Calculated properties

Task: estimate the HSE06 result for a complex of Mg replacing Si and a C-site vacancy in 4H-silicon carbide (4H polytype, charge +1, spin 1/2, on the hexagonal site of Si and the quasi-cubic site of C, about C1 symmetry, nucleus: C with 4 Si at 1.88 to 1.89 Å, 2.91 Å from the atom with the most spin, the highest in isotropic coupling's size of 3 such).
Answer: A_iso(¹³C) 13.1 MHz, axial component b of the carbon-13 hyperfine tensor (A∥ = a + 2b) 6.00 MHz, Voronoi spin population of the atom 0.054 electrons, atomic s spin population ρs (PAW sphere) 0.003 electrons and net p-electron spin within the atom's projector augmented-wave sphere 0.032 electrons